First-principles data

- InGaZnO4 (P2/m), interstitial Ga, Ga and Zn ordered in rows, charge +3, atom: Zn with 5 O at 1.89 to 2.28 Å, 2 Ga at 2.61 to 2.62 Å and 3 In at 2.70 to 2.75 Å, part of the defect: DFT (r2SCAN) (remark: metastable, as the same atoms form a lower defect) ground-state q_Bader(Zn) 1.22 e, shift in the QTAIM atomic charge of Zn from its value in the defect-free crystal -0.11 e